DFT results

- tetragonal NbAg (space group P4/nmm), biaxially strained by -0.5% in the (001) plane: r2SCAN meta-GGA volume 17.8 Å³/atom